Relaxed structures from a DFT study of a Si dangling bond (backed by two Si and one O) near the interface of HfSiO4 on Si(001)

They can include metastable forms and reference structures, such as a clean host or a free molecule. Learned potentials proposed many of the starting structures, and made any amorphous part.

A reaction's end (H5Hf19O88Si123, charge +1), relaxed in r2SCAN:
235
Lattice="10.8885 0 0 0 10.8885 0 -1.2979 0.0441 32.6726" pbc="T T T"
O 9.237 1.431 0.134
O 1.198 3.938 0.057
O 3.588 6.816 0.069
Si 0.247 5.227 0.446
Si 4.822 5.775 0.434
Si 5.626 10.249 0.445
Si 8.097 2.505 0.624
Si 7.428 8.65 0.615
Si 10.344 0.352 0.68
Si 2.273 2.885 0.737
Si 2.549 7.928 0.722
Si 9.323 4.185 1.722
Si 6.475 1.242 1.758
Si 6.447 6.876 1.788
Si 3.84 9.532 1.849
Si 3.838 4.151 1.893
Si 9.185 9.57 1.87
Si 1.035 1.416 2.036
Si 1.099 6.728 2.053
Si 5.183 2.686 3.14
Si 7.882 5.489 3.078
Si 10.551 8.173 3.21
Si 2.459 10.886 3.219
Si 7.849 0.026 3.266
Si 10.572 2.848 3.279
Si 5.119 8.152 3.273
Si 2.499 5.428 3.374
Si 6.555 4.087 4.486
Si 3.798 1.386 4.565
Si 9.215 1.424 4.588
Si 9.183 6.818 4.554
Si 1.073 9.524 4.557
Si 6.494 9.534 4.61
Si 1.072 4.102 4.673
Si 3.815 6.827 4.686
Si 5.136 0.024 5.946
Si 10.601 0.029 5.901
Si 7.868 2.768 5.941
Si 5.208 5.427 5.929
Si 10.567 5.489 5.948
Si 2.434 2.709 5.97
Si 2.414 8.195 5.973
Si 7.854 8.168 5.952
Si 1.058 1.355 7.317
Si 6.508 1.391 7.287
Si 3.812 4.093 7.287
Si 9.229 4.114 7.319
Si 1.044 6.834 7.309
Si 6.519 6.799 7.332
Si 9.243 9.547 7.269
Si 3.779 9.559 7.327
Si 7.873 0.011 8.622
Si 2.433 5.463 8.627
Si 2.411 0.014 8.692
Si -0.298 2.738 8.667
Si 5.161 2.746 8.654
Si 7.879 5.456 8.703
Si -0.304 8.194 8.658
Si 5.139 8.174 8.674
Si 3.799 1.398 10.002
Si 9.2 1.369 10.006
Si 1.093 4.107 10.006
Si 6.496 4.096 10.05
Si 3.76 6.813 10.03
Si 9.24 6.839 10.039
Si 1.052 9.522 10.04
Si 6.533 9.541 10.012
Si 5.151 0.024 11.338
Si 7.832 2.698 11.397
Si 2.487 2.782 11.369
Si -0.265 5.471 11.364
Si 5.129 5.471 11.397
Si 2.405 8.162 11.415
Si 7.871 8.179 11.409
Si -0.333 10.89 11.351
Si 1.105 1.357 12.599
Si 9.227 4.096 12.665
Si 3.83 9.543 12.698
Si 6.421 1.37 12.788
Si 3.814 4.128 12.819
Si 1.052 6.801 12.807
Si 6.486 6.82 12.763
Si 9.218 9.56 12.775
Si -0.183 2.753 13.915
Si 2.463 0.052 13.975
Si 7.845 5.393 14.052
Si -0.354 8.158 14.145
Si 5.16 8.238 14.14
Si 7.75 10.844 14.12
Si 5.131 2.753 14.238
Si 2.457 5.486 14.195
Si 9.097 1.595 15.103
Si 1.236 9.477 15.318
Si 1.049 4.061 15.427
Si 9.07 6.824 15.441
Si 3.657 1.382 15.507
Si 6.576 4.084 15.592
Si 3.859 6.857 15.558
Si 6.503 9.501 15.686
H 9.671 0.372 15.974
Si -0.509 5.318 16.596
Si 5.618 5.885 16.735
Si 0.07 10.821 16.742
Si 8.328 2.994 16.824
Si 2.767 8.503 16.842
Si 4.89 10.799 16.831
Si 1.987 2.446 16.865
Si 7.317 7.556 16.904
O 0.801 1.292 17.219
O 9.352 4.209 17.253
O 3.854 9.641 17.518
O 0.321 6.189 17.679
H 10.179 10.147 17.794
O 5.347 0.83 18.114
O 8.293 1.974 18.059
H 5.241 5.522 18.123
O 2.033 8.249 18.278
O 2.302 2.916 18.374
O 7.637 7.554 18.509
Hf 0.582 7.165 19.332
O 3.145 0.651 19.636
Si 4.779 1.009 19.617
O -0.283 0.446 19.85
O 9.919 8.572 19.789
Hf 8.858 1.709 19.971
O 9.81 5.889 20.012
O 4.159 7.741 20.048
Hf 3.2 9.433 19.957
Hf 1.53 2.128 20.078
O 5.092 2.457 20.233
O -0.107 3.274 20.18
O 7.512 0.391 20.3
O 4.368 5.058 20.253
O 1.97 6.244 20.299
O 8.323 3.628 20.407
Hf 8.239 7.298 20.389
O 1.276 9.194 20.387
Si -0.219 9.839 20.543
O 5.202 10.549 20.483
Si 9.699 4.393 20.727
Si 3.538 6.382 20.721
Si 4.278 3.642 21.03
O 2.727 3.217 21.129
O 7.604 9 21.286
Si 6.625 10.372 21.457
O 7.054 6.228 21.667
O 1.402 0.96 21.92
O 9.342 1.664 22.102
O 3.179 9.775 22.078
O -0.622 9.916 22.097
O 9.917 4.733 22.303
O 3.636 6.604 22.297
O 9.303 7.372 22.349
O 4.932 3.892 22.519
O 5.74 9.255 22.616
O 6.921 0.59 22.655
Si 2.682 0.308 22.755
O 3.848 1.37 22.929
Si 8.035 1.68 23.129
Si 9.664 6.048 23.23
Hf 7.357 8.016 23.217
Hf -0.173 0.398 23.355
O 7.373 3.131 23.376
Hf 6.57 5.044 23.364
Hf 4.148 8.194 23.356
O 5.745 6.975 23.919
O 2.099 7.998 24.034
O 8.258 5.937 24.076
O 1.863 10.91 24.135
Hf 4.578 2.695 24.228
O 0.064 6.184 24.165
O 8.92 1.007 24.357
O 7.84 9.169 24.666
Si 1.355 6.819 24.884
O 5.683 1.31 25.023
O -0.23 10.023 24.973
O 5.63 4.389 25.176
O 2.452 5.662 25.21
O 3.988 9.225 25.176
O 3.008 3.113 25.343
Hf 1.759 9.426 25.756
Hf 8.867 10.332 25.822
Si 2.525 4.394 26.218
O 0.967 7.671 26.206
Si 5.915 1.105 26.59
Si 4.543 9.274 26.704
O 7.453 0.696 26.926
O 1.064 4.287 26.935
O -1.047 1.178 26.954
O 5.665 8.168 27.073
O 5.072 10.736 27.097
Hf 5.712 4.432 27.238
O 1.202 10.619 27.241
O 5.617 2.503 27.304
O 8.977 9.168 27.411
O 3.586 4.619 27.453
O 3.165 9.101 27.523
O 7.629 4.721 27.746
Si 0.213 0.781 27.831
O 1.141 2.022 28.394
Si 5.805 7.658 28.634
Hf 8.411 1.109 28.692
O 5.187 6.153 28.653
Hf 0.602 4.1 28.785
O 9.571 3.211 28.895
Si 8.475 8.895 28.915
Si 8.65 4.605 28.997
O 7.387 7.682 29.014
O 3.549 0.853 29.059
O -0.919 5.616 29.062
O -0.588 0.315 29.195
O 5.256 3.82 29.538
O 7.843 10.275 29.47
Si 2.321 1.702 29.576
O 1.623 5.722 29.641
O 4.908 8.58 29.59
Hf 3.676 5.054 29.705
Hf 3.349 9.789 29.673
O 7.169 2.081 29.789
O -1.08 8.517 29.824
O 2.413 3.314 29.896
O 1.62 8.775 29.93
O 7.726 4.557 30.339
Si 6.547 3.409 30.432
Hf 0.181 7.023 30.399
O 1.588 0.669 30.602
Hf 0.2 10.105 30.743
O 3.981 5.389 31.593
O 3.847 10.268 31.568
O -0.951 6.106 31.72
H 6.552 8.289 31.918
O 6.102 3.198 31.963
O -1.043 10.799 32.042
O 0.401 8.431 32.062
H 1.68 2.222 32.321

A reaction's end (H5Hf19O88Si123, charge +1), relaxed in r2SCAN:
235
Lattice="10.8885 0 0 0 10.8885 0 -1.2979 0.0441 32.6726" pbc="T T T"
O 9.237 1.431 0.134
O 1.197 3.937 0.057
O 3.587 6.816 0.068
Si 0.247 5.227 0.446
Si 4.822 5.775 0.433
Si 5.625 10.249 0.446
Si 8.097 2.505 0.624
Si 7.428 8.65 0.615
Si 10.343 0.351 0.679
Si 2.273 2.885 0.737
Si 2.548 7.928 0.722
Si 9.322 4.186 1.721
Si 6.475 1.242 1.759
Si 6.446 6.876 1.787
Si 3.838 9.532 1.85
Si 3.838 4.15 1.893
Si 9.185 9.57 1.87
Si 1.035 1.415 2.035
Si 1.098 6.727 2.053
Si 5.182 2.686 3.141
Si 7.881 5.489 3.078
Si 10.55 8.172 3.21
Si 2.458 10.886 3.22
Si 7.85 0.025 3.267
Si 10.572 2.848 3.277
Si 5.119 8.151 3.273
Si 2.499 5.427 3.375
Si 6.554 4.086 4.486
Si 3.797 1.385 4.566
Si 9.216 1.425 4.587
Si 9.183 6.818 4.554
Si 1.07 9.524 4.557
Si 6.494 9.534 4.61
Si 1.072 4.101 4.673
Si 3.814 6.826 4.686
Si 5.136 0.023 5.947
Si 10.6 0.03 5.903
Si 7.868 2.766 5.94
Si 5.207 5.426 5.93
Si 10.566 5.488 5.947
Si 2.433 2.709 5.971
Si 2.413 8.195 5.972
Si 7.854 8.167 5.953
Si 1.062 1.351 7.319
Si 6.507 1.392 7.288
Si 3.812 4.092 7.288
Si 9.229 4.112 7.318
Si 1.042 6.835 7.307
Si 6.52 6.796 7.333
Si 3.779 9.557 7.327
Si 9.236 9.553 7.269
Si 7.862 0.011 8.631
Si 2.431 5.465 8.625
Si -0.306 8.203 8.65
Si 2.42 0.013 8.698
Si -0.299 2.732 8.664
Si 5.162 2.745 8.655
Si 7.879 5.452 8.703
Si 5.139 8.172 8.674
Si 3.811 1.395 10.013
Si 9.197 1.368 10.008
Si 1.094 4.101 9.996
Si 3.762 6.812 10.029
Si 9.239 6.849 10.024
Si 1.052 9.522 10.04
Si 6.517 9.542 10.025
Si 6.498 4.089 10.053
Si -0.271 5.474 11.334
Si 5.151 0.028 11.377
Si 7.831 2.693 11.406
Si 2.491 2.781 11.364
Si 5.13 5.467 11.395
Si 2.406 8.161 11.413
Si 7.866 8.177 11.403
Si -0.332 10.89 11.35
Si 1.082 1.388 12.593
Si 9.224 4.123 12.639
Si 3.796 9.548 12.73
Si 6.459 1.347 12.828
Si 3.825 4.115 12.817
Si 1.068 6.77 12.783
Si 6.477 6.826 12.761
Si 9.216 9.553 12.766
Si -0.213 2.793 13.887
Si 2.416 0.093 14.004
Si 7.835 5.391 14.041
Si -0.365 8.112 14.096
Si 5.156 8.244 14.146
Si 5.139 2.739 14.242
Si 2.467 5.469 14.194
Si 7.811 10.834 14.175
Si 9.243 1.512 15.166
Si 1.259 9.376 15.25
Si 1.049 4.047 15.415
Si 9.07 6.811 15.432
Si 3.656 1.384 15.53
Si 6.59 4.063 15.59
Si 3.875 6.839 15.555
Si 6.514 9.491 15.69
H 0.299 9.931 16.369
Si -0.497 5.314 16.583
Si 5.635 5.862 16.735
Si -0.433 0.427 16.751
Si 8.363 2.974 16.789
Si 2.786 8.481 16.848
Si 4.9 10.79 16.831
Si 1.986 2.45 16.887
Si 7.32 7.546 16.902
O 9.362 4.207 17.237
O 0.843 1.264 17.306
O 3.86 9.63 17.511
O 0.322 6.192 17.669
H 9.734 10.505 17.747
O 5.357 0.821 18.115
O 8.345 1.984 18.063
H 5.247 5.511 18.122
O 2.022 8.256 18.267
O 2.318 2.951 18.382
O 7.636 7.55 18.507
Hf 0.577 7.167 19.323
O 3.148 0.655 19.626
Si 4.783 1.01 19.615
O 9.918 8.582 19.771
O -0.285 0.451 19.855
Hf 8.856 1.718 19.992
O 9.81 5.893 20.008
O 4.151 7.744 20.034
Hf 3.195 9.438 19.959
Hf 1.53 2.125 20.064
O 5.093 2.46 20.229
O -0.11 3.273 20.177
O 7.504 0.401 20.301
O 4.362 5.059 20.25
O 1.965 6.246 20.291
O 8.322 3.637 20.418
Hf 8.238 7.302 20.386
O 1.274 9.192 20.388
Si -0.22 9.841 20.536
O 5.198 10.551 20.486
Si 9.702 4.399 20.725
Si 3.533 6.385 20.712
Si 4.273 3.642 21.026
O 2.725 3.21 21.125
O 7.604 9.005 21.283
Si 6.622 10.374 21.458
O 7.053 6.234 21.663
O 1.401 0.96 21.917
O 9.341 1.667 22.111
O 3.178 9.777 22.076
O -0.625 9.917 22.091
O 9.926 4.738 22.301
O 3.633 6.612 22.287
O 9.304 7.375 22.344
O 4.93 3.894 22.514
O 5.74 9.256 22.615
O 6.922 0.588 22.659
Si 2.681 0.311 22.754
O 3.849 1.37 22.928
Si 8.033 1.679 23.137
Si 9.665 6.052 23.227
Hf 7.356 8.017 23.214
Hf -0.173 0.394 23.353
O 7.369 3.13 23.38
Hf 6.568 5.045 23.36
Hf 4.147 8.195 23.355
O 5.744 6.974 23.915
O 2.099 7.998 24.034
O 8.258 5.938 24.07
O 1.862 10.911 24.133
Hf 4.58 2.696 24.225
O 0.062 6.19 24.167
O 8.92 1.004 24.361
O 7.842 9.166 24.665
Si 1.356 6.819 24.885
O 5.685 1.311 25.021
O -0.229 10.02 24.971
O 5.63 4.392 25.173
O 2.451 5.661 25.207
O 3.989 9.226 25.176
O 3.01 3.113 25.341
Hf 1.762 9.426 25.756
Hf 8.869 10.328 25.823
Si 2.527 4.393 26.216
O 0.971 7.671 26.207
Si 5.917 1.105 26.588
Si 4.544 9.275 26.704
O 7.454 0.693 26.925
O 1.065 4.286 26.933
O -1.047 1.175 26.953
O 5.667 8.17 27.073
O 5.071 10.738 27.095
Hf 5.713 4.433 27.236
O 1.203 10.619 27.24
O 5.621 2.504 27.302
O 8.978 9.164 27.411
O 3.587 4.619 27.451
O 3.166 9.102 27.523
O 7.629 4.723 27.744
Si 0.213 0.78 27.831
O 1.14 2.021 28.393
Si 5.805 7.658 28.634
Hf 8.411 1.109 28.691
O 5.186 6.154 28.651
Hf 0.602 4.1 28.783
O 9.571 3.211 28.892
Si 8.475 8.894 28.916
Si 8.651 4.606 28.995
O 7.387 7.681 29.016
O 3.549 0.852 29.059
O -0.918 5.616 29.061
O -0.588 0.314 29.194
O 5.257 3.82 29.536
O 7.843 10.274 29.468
Si 2.321 1.702 29.576
O 1.623 5.722 29.64
O 4.909 8.58 29.591
Hf 3.677 5.054 29.704
Hf 3.349 9.789 29.674
O 7.169 2.081 29.788
O -1.08 8.516 29.825
O 2.413 3.314 29.895
O 1.62 8.775 29.93
O 7.727 4.556 30.338
Si 6.547 3.409 30.431
Hf 0.183 7.023 30.399
O 1.588 0.669 30.601
Hf 0.2 10.105 30.744
O 3.98 5.388 31.592
O 3.846 10.268 31.569
O -0.95 6.105 31.719
H 6.551 8.29 31.918
O 6.102 3.198 31.962
O -1.044 10.799 32.041
O 0.401 8.432 32.062
H 1.682 2.223 32.322

A reaction's end (H5Hf19O88Si123, charge +1), relaxed in r2SCAN:
235
Lattice="10.8885 0 0 0 10.8885 0 -1.2979 0.0441 32.6726" pbc="T T T"
O 9.235 1.433 0.134
O 1.193 3.94 0.058
O 3.584 6.818 0.067
Si 0.243 5.23 0.446
Si 4.819 5.777 0.433
Si 5.622 10.251 0.446
Si 8.095 2.506 0.624
Si 7.424 8.652 0.616
Si 10.342 0.353 0.678
Si 2.269 2.887 0.737
Si 2.545 7.93 0.721
Si 9.318 4.188 1.722
Si 6.472 1.244 1.758
Si 6.442 6.878 1.789
Si 3.834 9.535 1.849
Si 3.834 4.153 1.893
Si 9.182 9.573 1.87
Si 1.031 1.417 2.037
Si 1.095 6.731 2.052
Si 5.179 2.688 3.14
Si 7.877 5.491 3.079
Si 10.547 8.175 3.211
Si 2.454 10.889 3.222
Si 7.846 0.027 3.267
Si 10.567 2.85 3.279
Si 5.114 8.154 3.274
Si 2.495 5.43 3.374
Si 6.55 4.089 4.487
Si 3.794 1.389 4.566
Si 9.211 1.427 4.59
Si 9.179 6.821 4.554
Si 1.065 9.527 4.56
Si 6.489 9.537 4.61
Si 1.068 4.105 4.673
Si 3.809 6.83 4.687
Si 5.132 0.027 5.948
Si 10.595 0.033 5.907
Si 7.863 2.769 5.942
Si 5.202 5.429 5.931
Si 10.562 5.492 5.948
Si 2.43 2.713 5.969
Si 2.408 8.198 5.974
Si 7.849 8.169 5.953
Si 1.059 1.357 7.318
Si 6.501 1.395 7.291
Si 3.807 4.097 7.29
Si 9.225 4.115 7.318
Si 1.037 6.838 7.31
Si 6.514 6.8 7.333
Si 3.773 9.562 7.327
Si 9.229 9.553 7.273
Si 7.859 0.016 8.633
Si 2.425 5.467 8.629
Si 2.414 0.019 8.698
Si -0.3 2.738 8.664
Si 5.155 2.749 8.658
Si 7.874 5.456 8.702
Si -0.312 8.204 8.655
Si 5.133 8.177 8.673
Si 3.801 1.401 10.016
Si 9.201 1.371 10.007
Si 1.088 4.105 10.004
Si 3.755 6.819 10.029
Si 9.233 6.846 10.03
Si 1.045 9.532 10.039
Si 6.511 9.546 10.024
Si 6.495 4.093 10.052
Si -0.272 5.477 11.347
Si 5.144 0.034 11.375
Si 7.836 2.696 11.399
Si 2.48 2.782 11.375
Si 5.126 5.474 11.39
Si 2.395 8.171 11.41
Si 7.86 8.182 11.404
Si -0.335 10.895 11.361
Si 1.08 1.383 12.62
Si 9.218 4.12 12.651
Si 3.788 9.553 12.724
Si 6.465 1.351 12.813
Si 3.82 4.127 12.813
Si 1.05 6.796 12.788
Si 6.47 6.832 12.757
Si 9.21 9.554 12.771
Si -0.224 2.786 13.918
Si 2.409 0.069 14.03
Si 7.83 5.402 14.039
Si -0.373 8.133 14.12
Si 5.143 8.247 14.135
Si 5.159 2.75 14.213
Si 2.459 5.495 14.177
Si 7.798 10.831 14.171
Si 9.203 1.492 15.226
Si 1.059 4.078 15.41
Si 9.061 6.813 15.438
Si 1.146 9.427 15.384
Si 3.697 1.402 15.5
Si 3.848 6.866 15.547
Si 6.59 4.074 15.577
Si 6.497 9.479 15.682
Si 0.017 0.34 16.192
Si -0.5 5.32 16.592
Si 5.605 5.864 16.723
Si 8.342 2.992 16.823
Si 4.899 10.797 16.828
Si 2.069 2.511 16.856
Si 7.299 7.535 16.9
Si 2.76 8.505 16.862
O 0.941 1.28 17.12
O 9.374 4.201 17.253
O 3.84 9.654 17.51
H 8.674 10.441 17.63
O 0.324 6.199 17.674
H 8.963 9.82 17.929
O 5.358 0.819 18.116
O 8.218 2.028 18.094
H 5.216 5.501 18.107
O 2.072 8.212 18.305
O 2.317 2.947 18.384
O 7.624 7.536 18.506
Hf 0.591 7.153 19.339
O 3.154 0.657 19.636
Si 4.79 1.006 19.618
O -0.298 0.431 19.775
O 9.922 8.564 19.754
Hf 8.856 1.711 19.968
O 9.819 5.882 20.014
Hf 3.202 9.432 19.957
Hf 1.549 2.136 20.078
O 4.165 7.745 20.078
O 5.101 2.458 20.23
O -0.101 3.265 20.18
O 7.515 0.39 20.303
O 4.378 5.06 20.258
O 1.975 6.234 20.317
O 8.331 3.63 20.43
Hf 8.241 7.287 20.384
O 1.275 9.195 20.375
Si -0.223 9.842 20.499
O 5.206 10.547 20.485
Si 9.71 4.388 20.735
Si 3.543 6.378 20.737
Si 4.291 3.641 21.03
O 2.739 3.22 21.135
O 7.606 8.992 21.276
Si 6.63 10.368 21.457
O 7.061 6.224 21.666
O 1.401 0.953 21.9
O 9.348 1.659 22.096
O 3.18 9.772 22.075
O -0.632 9.925 22.053
O 9.941 4.732 22.308
O 3.641 6.587 22.314
O 9.312 7.369 22.341
O 4.945 3.886 22.519
O 5.747 9.253 22.615
Si 2.681 0.306 22.745
O 6.927 0.586 22.656
O 3.844 1.37 22.924
Si 8.042 1.677 23.125
Si 9.675 6.049 23.228
Hf 7.364 8.012 23.212
Hf -0.176 0.383 23.335
O 7.388 3.129 23.378
Hf 6.579 5.039 23.367
Hf 4.155 8.191 23.355
O 5.754 6.973 23.919
O 2.104 7.998 24.032
O 8.268 5.937 24.072
O 1.857 10.911 24.122
Hf 4.574 2.695 24.226
O 0.069 6.19 24.17
O 8.928 1 24.35
O 7.845 9.166 24.66
Si 1.363 6.82 24.885
O 5.68 1.311 25.019
O -0.229 10.009 24.956
O 5.632 4.386 25.174
O 2.458 5.662 25.211
O 3.992 9.226 25.173
O 3.006 3.112 25.343
Hf 1.763 9.428 25.749
Hf 8.874 10.328 25.816
Si 2.526 4.394 26.218
O 0.977 7.673 26.206
Si 5.918 1.104 26.585
Si 4.544 9.275 26.702
O 7.457 0.693 26.917
O -1.046 1.178 26.948
O 1.065 4.29 26.935
O 5.665 8.168 27.072
O 5.075 10.736 27.094
Hf 5.713 4.43 27.237
O 1.202 10.624 27.228
O 5.624 2.501 27.303
O 8.981 9.165 27.406
O 3.588 4.616 27.453
O 3.166 9.105 27.52
O 7.63 4.723 27.744
Si 0.215 0.783 27.825
O 1.142 2.023 28.391
Si 5.805 7.658 28.633
Hf 8.412 1.11 28.685
O 5.187 6.153 28.653
Hf 0.603 4.101 28.784
O 9.572 3.211 28.891
Si 8.476 8.894 28.91
Si 8.652 4.606 28.995
O 7.388 7.682 29.012
O 3.548 0.852 29.058
O -0.918 5.616 29.062
O -0.586 0.314 29.188
O 5.258 3.819 29.535
O 7.844 10.275 29.462
Si 2.32 1.703 29.575
O 1.624 5.723 29.641
O 4.909 8.58 29.589
Hf 3.677 5.054 29.705
Hf 3.349 9.789 29.672
O 7.171 2.081 29.785
O -1.08 8.518 29.822
O 2.413 3.315 29.895
O 1.619 8.778 29.928
O 7.728 4.556 30.338
Si 6.548 3.408 30.43
Hf 0.182 7.024 30.399
O 1.586 0.671 30.601
Hf 0.199 10.107 30.741
O 3.979 5.389 31.593
O 3.845 10.268 31.568
O -0.952 6.108 31.719
H 6.547 8.291 31.919
O 6.101 3.197 31.96
O -1.046 10.802 32.039
O 0.399 8.434 32.06
H 1.675 2.223 32.322

A reaction's end (H5Hf19O88Si123, charge +1), relaxed in r2SCAN:
235
Lattice="10.8885 0 0 0 10.8885 0 -1.2979 0.0441 32.6726" pbc="T T T"
O 9.239 1.446 0.132
O 1.199 3.952 0.051
O 3.59 6.828 0.062
Si 0.248 5.24 0.442
Si 4.824 5.787 0.43
Si 5.629 10.261 0.438
Si 8.098 2.517 0.623
Si 7.432 8.665 0.608
Si 10.346 0.365 0.674
Si 2.276 2.899 0.731
Si 2.552 7.939 0.718
Si 9.323 4.2 1.716
Si 6.476 1.255 1.753
Si 6.449 6.892 1.78
Si 3.841 9.547 1.841
Si 3.839 4.165 1.889
Si 9.187 9.585 1.864
Si 1.037 1.43 2.029
Si 1.1 6.741 2.048
Si 5.185 2.702 3.134
Si 7.884 5.506 3.071
Si 2.462 0.014 3.211
Si 10.554 8.19 3.203
Si 7.853 0.042 3.26
Si 10.575 2.864 3.27
Si 5.122 8.168 3.265
Si 2.501 5.443 3.369
Si 6.556 4.105 4.478
Si 9.184 6.837 4.545
Si 1.074 9.543 4.549
Si 3.799 1.404 4.557
Si 9.218 1.444 4.58
Si 6.495 9.552 4.6
Si 1.073 4.119 4.666
Si 3.817 6.845 4.677
Si 5.139 0.043 5.936
Si 10.605 0.051 5.894
Si 7.87 2.788 5.931
Si 5.21 5.446 5.921
Si 10.568 5.509 5.937
Si 7.856 8.188 5.942
Si 2.436 2.728 5.96
Si 2.416 8.215 5.963
Si 1.064 1.376 7.312
Si 6.508 1.413 7.276
Si 3.811 4.113 7.277
Si 9.23 4.135 7.308
Si 6.52 6.821 7.321
Si 1.044 6.855 7.297
Si 3.781 9.58 7.315
Si 9.242 9.572 7.255
Si 7.872 0.035 8.611
Si 5.161 2.766 8.642
Si 2.429 5.483 8.615
Si -0.302 8.224 8.64
Si 2.423 0.036 8.686
Si -0.295 2.761 8.657
Si 7.883 5.482 8.689
Si 5.139 8.196 8.662
Si 3.809 1.421 10.002
Si 9.203 1.391 9.992
Si 1.091 4.131 9.999
Si 6.496 4.12 10.029
Si 3.754 6.836 10.014
Si 9.246 6.87 10.018
Si 1.055 9.548 10.025
Si 6.529 9.565 10
Si -0.321 0.033 11.338
Si 5.167 0.049 11.346
Si -0.268 5.507 11.349
Si 7.842 2.735 11.373
Si 2.48 2.798 11.359
Si 5.122 5.489 11.374
Si 2.398 8.181 11.402
Si 7.875 8.208 11.385
Si 1.089 1.4 12.608
Si 9.235 4.131 12.641
Si 6.491 6.838 12.724
Si 3.8 9.584 12.683
Si 9.231 9.577 12.747
Si 6.454 1.405 12.78
Si 3.808 4.148 12.799
Si 1.048 6.824 12.806
Si -0.23 2.786 13.912
Si 2.415 0.056 13.986
Si 7.82 5.395 14.02
Si 7.888 0.075 14.103
Si -0.331 8.217 14.141
Si 5.134 8.232 14.081
Si 5.122 2.763 14.209
Si 2.45 5.495 14.187
Si 9.319 1.491 15.285
Si 1.046 4.058 15.419
Si 9.104 6.804 15.373
Si 1.137 9.583 15.398
Si 6.37 9.739 15.437
Si 3.608 1.435 15.478
Si 3.831 6.902 15.534
Si 6.583 4.052 15.563
Si -0.155 0.205 16.595
Si -0.504 5.313 16.581
H 7.043 8.811 16.576
Si 5.523 5.8 16.714
Si 8.348 2.975 16.809
Si 2.722 8.554 16.825
Si 4.82 10.877 16.811
Si 1.975 2.467 16.896
Si 7.406 7.197 16.989
O 9.322 4.243 17.242
O 0.865 1.291 17.351
O 3.86 9.658 17.474
H 9.944 10.348 17.605
O 0.284 6.222 17.664
O 5.358 0.827 18.108
O 8.221 2.044 18.108
H 5.126 5.442 18.096
O 2.073 8.234 18.286
O 2.368 2.97 18.378
O 7.696 7.302 18.558
Hf 0.596 7.162 19.329
O 3.166 0.625 19.622
Si 4.798 0.987 19.621
O -0.3 0.426 19.842
O 9.913 8.545 19.79
Hf 8.855 1.699 19.975
Hf 1.541 2.09 20.02
O 4.181 7.724 20.049
Hf 3.204 9.409 19.957
O 9.874 5.861 20.072
O 5.112 2.43 20.247
O -0.088 3.239 20.192
O 7.529 0.354 20.305
O 4.382 5.033 20.265
O 1.99 6.229 20.28
O 1.272 9.177 20.376
O 8.35 3.623 20.457
Hf 8.289 7.233 20.473
Si -0.226 9.823 20.528
O 5.217 10.52 20.477
Si 3.553 6.363 20.716
Si 9.739 4.36 20.773
Si 4.277 3.611 21.033
O 2.732 3.168 21.106
O 7.606 8.955 21.297
Si 6.637 10.339 21.458
O 7.067 6.191 21.71
O 1.402 0.931 21.896
O 9.342 1.641 22.107
O 3.18 9.75 22.071
O -0.624 9.889 22.087
O 3.635 6.589 22.293
O 9.948 4.697 22.353
O 9.31 7.334 22.402
O 4.921 3.867 22.529
O 5.741 9.228 22.624
Si 2.677 0.287 22.739
O 6.925 0.558 22.658
O 3.846 1.343 22.926
Si 8.036 1.652 23.132
Hf 7.341 7.992 23.249
Hf -0.173 0.374 23.34
Si 9.668 6.005 23.284
O 7.371 3.1 23.384
Hf 6.569 5.003 23.392
Hf 4.141 8.172 23.361
O 5.734 6.952 23.938
O 2.093 7.978 24.04
O 8.256 5.89 24.115
O 1.859 10.892 24.121
Hf 4.557 2.67 24.231
O 0.061 6.157 24.224
O 8.922 0.982 24.358
O 7.831 9.151 24.687
Si 1.363 6.805 24.91
O 5.674 1.295 25.028
O -0.227 10.003 24.968
O 5.619 4.36 25.187
O 2.47 5.655 25.224
O 3.984 9.216 25.178
O 2.993 3.095 25.35
Hf 1.76 9.421 25.755
Hf 8.875 10.32 25.825
Si 2.526 4.381 26.225
O 0.984 7.666 26.228
Si 5.918 1.09 26.593
Si 4.542 9.264 26.705
O 7.458 0.685 26.923
O -1.046 1.175 26.95
O 1.061 4.288 26.938
O 5.662 8.155 27.072
O 5.079 10.72 27.103
Hf 5.711 4.414 27.249
O 1.208 10.626 27.231
O 5.626 2.485 27.315
O 8.984 9.158 27.415
O 3.586 4.598 27.461
O 3.165 9.098 27.526
O 7.629 4.717 27.746
Si 0.216 0.783 27.826
O 1.141 2.023 28.394
Si 5.804 7.65 28.635
Hf 8.413 1.108 28.689
O 5.185 6.146 28.655
Hf 0.602 4.101 28.788
O 9.573 3.211 28.894
Si 8.474 8.892 28.917
Si 8.653 4.605 28.996
O 7.387 7.678 29.016
O 3.546 0.851 29.056
O -0.917 5.616 29.062
O -0.585 0.313 29.188
O 5.26 3.815 29.535
O 7.843 10.273 29.466
Si 2.32 1.702 29.577
O 1.626 5.723 29.642
O 4.908 8.574 29.59
Hf 3.676 5.051 29.707
Hf 3.351 9.786 29.668
O 7.176 2.08 29.793
O -1.081 8.518 29.828
O 2.414 3.313 29.9
O 1.619 8.778 29.928
O 7.729 4.558 30.338
Si 6.551 3.409 30.432
Hf 0.185 7.028 30.397
O 1.586 0.673 30.605
Hf 0.2 10.11 30.743
O 3.984 5.393 31.592
O 3.851 10.274 31.561
O -0.952 6.118 31.716
H 6.557 8.306 31.911
O 6.1 3.206 31.961
O -1.046 10.811 32.035
O 0.401 8.44 32.06
H 1.684 2.237 32.316
